Simulation summary

## rutile-structured TiO2 with Ti-site Si substitution (4 in 8 f.u.), one special quasirandom structure, stress-free, monoclinic Cm, axes of the ideal rutile cell ordered a ≤ b
GGA-PBEsol results
remark: the same calculation in r2SCAN+rVV10 missed its lab check; the cell is polar, so this may be a frozen ferroelectric's response; undoped rutile TiO2 comes out much too soft
frequency of the soft mode polarized along a: 197 cm^-1
frequency of the b-polarised soft phonon: 197 cm^-1
soft-mode frequency (E ∥ c): 213 cm^-1
soft-mode fraction of the ionic dielectric constant along a: 0.22
soft-mode fraction of the ionic dielectric tensor component ε_ion,bb: 0.22
soft-mode dielectric strength normalised to the sum over all polar phonons (E ∥ c): 0.10

## the gas-phase dissociative ionization e⁻ + TaCl5(py) → TaCl4(py) + Cl⁺ + 2 e⁻, py: pyridine
PBE0-D3(BJ)//ωB97X-D3(BJ) results
remark: not checked against measurements
E_th (thermochemical, 0 K): 16.70 eV

## a free-standing (01-12) film of 6 cation layers cut from α (corundum, R-3c) Al2O3, indexed on a 4.8 × 4.8 × 13.0 Å cell, bare
r2SCAN+rVV10 results
remark: not checked against measurements
average cation Bader charge in cation layer 1 from the surface (averaged over both surfaces): 2.50 e
average cation Bader charge in cation layer 2 from the surface (averaged over both surfaces): 2.51 e
average cation Bader charge in cation layer 3 from the surface (averaged over both surfaces): 2.52 e

## glassy HfF4, reaction Hf* + 4 F* + 2 CO(g) → Hf vacancy + HfF4(CO)2(g) at a top Hf atom (originally bonded to 6 F), simulation cell with a 1.39 nm² cross-section parallel to the surface
RPBE//r2SCAN+rVV10 results
remark: not checked against measurements; one site of one small amorphous model
overall reaction energy per atom removed: 0.56 eV

## cassiterite (SnO2), Sn-site Ru
r²SCAN results
Bader charge on Ru for defect charge state q = +1: 2.22 e
Bader charge on Ru for defect charge state q = 0: 1.95 e

## methylated amorphous SiO2 (a model of SiOCH), with 2.8 Si-CH3 and 1.4 OH per nm², HfCl4 adsorbed on a full inhibitor layer of acetic acid (bound by AcOH + OH* → C2H3O2* + H2O; 0.7 per nm²), 1.45 nm² cell, gas at 10 Pa
transition-state theory on r2SCAN+rVV10 results
remark: not checked against measurements; one patch of a glass that a learned potential made; the slab may have a lower form; with estimated vibrations
log₁₀ of the equilibrium fractional surface coverage of the undissociated molecule at 250 °C, reactions excluded: -3.5

## amorphous In-Ga-Zn oxide (In:Ga:Zn = 1:4:1), O atom (bonded to 2 In, 1 Ga and 1 Zn; 3.63 Å from the defect) at an O vacancy (charge +2; the missing O was bonded to 2 In and 1 Ga; nearest metals Ga at 2.2 Å, In at 2.5 Å, In at 2.6 Å, Ga at 3.1 Å and In at 3.4 Å)
HSE06 on r2SCAN geometries results
remark: such values missed their lab check; a learned potential made the glass
nuclear quadrupole coupling constant C_Q of ¹⁷O: -3.48 MHz

## F⁺ fragment ion production via e⁻ + HfHF → HfH + F⁺ + 2e⁻ in the gas phase
B2GP-PLYP-D3(BJ)//ωB97X-D3(BJ) results
remark: not checked against measurements
E_th (thermochemical, 0 K): 24.14 eV

## non-polar orthorhombic (Pbcn) Hf0.5Zr0.5O2 with Sn on 37.5% of the cation sites, stress-free, one quasi-random Sn12Hf10Zr10O64 cell
LDA results
remark: not checked against measurements
minimum pseudocubic lattice parameter: 4.885 angstrom
intermediate pseudocubic lattice constant: 5.146 angstrom
long-axis lattice parameter of the pseudocubic cell: 5.613 angstrom

## rutile-based superlattice of TiO2 and HfO2 layered parallel to the (100) plane, 2 and 2 cation planes in turn, stress-free, space group Pc, the ideal rutile cell's axes, single domain at 0 K and fixed strain
r2SCAN+rVV10 with PBEsol's Born charges and ε∞ results
remark: this method missed its lab check; the cell is polar, so this may be a frozen ferroelectric's response; undoped rutile TiO2 comes out much too soft
mean static dielectric constant ε_0: 38.5
total (electronic + ionic) out-of-plane dielectric constant: 36.5
static dielectric constant along a: 36.5
static ε_r along b: 41.7
ε_c(0): 37.2

## isolated system of one neutral germanium atom and one neutral thallium atom, head-on approach along the lowest potential curve found, at the stated c.m. energy
scalar-relativistic CCSD(T) results
remark: not checked against measurements
distance of closest approach r_0 at E = 300 eV: 0.933 angstrom

## gas-phase reaction TiCp2(NMe2)2 → TiCp2(NMe2) + NMe2
PBE0-D3(BJ) results
remark: not checked against measurements
BDE at 298 K: 161.3 kJ/mol
entropy of reaction at 298 K and 1 bar: 200 J/(mol K)

## a-Al2O3/a-In3GaZn2O8 interface with a nearby oxygen vacancy, 5.2 Å into the a-Al2O3 from interface 1
TASK results
remark: one site in one model; one charge is only metastable; a nearby site is lower; a lower state of another sort isn't counted; a lower structure may be missing; the same calculation in HSE06 missed its lab check
ε(+2/+1) − E_VBM, a-In3GaZn2O8: 3.00 eV
ε(+2/0) − E_VBM, a-In3GaZn2O8: 2.81 eV

## bare NiSi(010), in the setting Pnma, whose b is the shortest axis, N atom (bonded to H and 2 C, and to Si of the surface) of intact adsorbed HNMe2, coverage 0.89 per nm²
RPBE ΔSCF on r2SCAN+rVV10 geometries results
remark: its lab check passed, but had no case like this; the thin slab distorts; the surface is metastable, as it has a lower form
N 1s core-electron binding energy (CEBE) from E_F on a scale anchored to one measured line: 401.02 eV

## t-Hf0.5Zr0.5O2:Mg (P42/nmc) with 3.12% Mg on the cation sublattice and 1.56% charge-compensating V_O on the O sublattice, in-plane lattice fixed to the polar phase's (001) plane at -1% biaxial strain, most stable orientation of this phase, one Zr16Hf15MgO63 special quasirandom structure
HSE06 on r2SCAN+rVV10 geometries results
remark: not checked against measurements
highest occupied level relative to that of the polar Pca2_1 film, aligned at the anions: -0.07 eV
conduction band minimum relative to that of the polar Pca21 film (aligned at the anions): 0.39 eV

## bare (0001) face of beta-Si3N4, C atom (in CH3; bonded to 3 H, and to Si of the surface) of reacted CH4 (split into CH3 (on Si) and H (on N)), surface coverage 0.67 nm⁻²
r2SCAN on r2SCAN+rVV10 geometries results
remark: the surface is metastable, as it has a lower form; other products may be lower
initial-state Bader charge of C (no core hole): -0.71 e
Bader charge of C with the core hole (hole charge included): -1.42 e
gain in QTAIM electron population of the adsorbate due to the core hole (exaggerates the charge transfer): 0.24

## gas-phase dissociation TaCl5(py)⁺ → TaCl5⁺ + pyridine, py: pyridine
ωB97M-V//ωB97X-D3(BJ) results
remark: not checked against measurements
fragmentation energy at 0 K: 2.12 eV

## fluorinated β-Ga2O3(010), θ(F) = 11.6 nm⁻², reaction Ga* + 3 F* + 2 HI(g) → Ga vacancy + GaFI2(g) + 2 HF(g) at a top Ga atom (originally bonded to 3 F and 2 O), simulation cell with a 1.37 nm² cross-section parallel to the surface
ωB97M-V//r2SCAN+rVV10 results
remark: r2SCAN+rVV10 missed its lab check on which materials etch; the surface is metastable, as it has a lower form
overall reaction energy per atom removed: 3.71 eV

## pristine Cu(111), reaction Hhfac → C5HF6O2* + H* (by C-H scission; Hhfac = hexafluoroacetylacetone (enol)), cell footprint 0.88 nm²
rev-vdW-DF2//r2SCAN+rVV10 results
remark: not checked against measurements
reaction energy to the adsorbed products, relative to the separated reactants: 0.27 eV

## O_i in low-density a-InGaZnO4 (ρ = 4.75 g/cm³), site of a peroxide dumbbell at defect charge 0, one O lying 2.01 Å from Zn and 2.25 Å from In, its partner 1.90 Å from Ga and 2.27 Å from In
HSE results
remark: a learned potential made the glass; not checked against measurements, and a related check on crystals missed; a single hole may be bound too weakly; one site in one model; includes a lasting rearrangement of the glass; a lower form of another sort isn't counted
U_eff: -0.83 eV

## interstitial C near the interface of SiO2 on the polar faces of 4H-SiC, 3.3 Å into the amorphous SiO2 from interface 1, the Si face, (0001), of 4H-SiC against SiO2, bonded to 1 O + 1 Si at charge +2, bonded to 1 O + 2 Si at charge -2
HSE results
remark: one site in one model; one charge is only metastable; includes a wider rearrangement of the stack; this method missed its lab check
Franck–Condon level for -2 → -1 above the valence band top of 4H-SiC: 2.77 eV
structural relaxation energy after vertical charging, q = -2 to q = -1: 1.25 eV
ΔQ between the relaxed geometries of charge states -1 and -2: 2.7 amu^½ Å

## gaseous SnBr2I, name: dibromoiodotin
binary-encounter-Bethe (BEB) theory on Hartree-Fock orbitals with an ωB97M-V threshold results
remark: not checked against measurements
rate coefficient for ionization by electron impact (Maxwell–Boltzmann distribution, k_BT_e = 2 eV): 6.3e-16 m³/s
rate coefficient for ionization by electron impact (Maxwell–Boltzmann distribution, k_BT_e = 3 eV): 5e-15 m³/s
rate coefficient for ionization by electron impact (Maxwell–Boltzmann distribution, k_BT_e = 5 eV): 3e-14 m³/s
rate coefficient for ionization by electron impact (Maxwell–Boltzmann distribution, k_BT_e = 10 eV): 1.4e-13 m³/s

## pristine Co(0001), reaction Ru(tmm)(CO)3 → Ru(tmm)(CO)2* + CO* (Ru(tmm)(CO)3 = tricarbonyl(trimethylenemethane)ruthenium) at a full inhibitor layer of acetic acid (bound by AcOH → C2H3O2* + ½ H2; 6.8 per nm²), less one molecule per cell,, cell footprint 1.47 nm², gas pressure set to 10 Pa
transition-state theory on r2SCAN+rVV10 results
remark: not checked against measurements; from a constrained structure, not a true saddle; the inhibitors move aside, over an unknown barrier; the top may be a constrained point on the way into the layer; with estimated vibrations
log10 of the first-order pre-exponential factor for reaction of the adsorbed species in s⁻¹ at 250 °C: 12.6
log10 of the forward rate constant from the adsorbed state (s⁻¹) at 250 °C: -4.2

## Al7 N8 Sc1 in Cm, monoclinic, Al-site Sb, ordered compound, not a random alloy, Wyckoff site 2a, 4 × N at d_avg = 1.91 Å
r²SCAN results
d_NN(Sb–N) at q = -2: 2.20 angstrom
Sb dopant offset from the lattice site at q = -2: 0.42 angstrom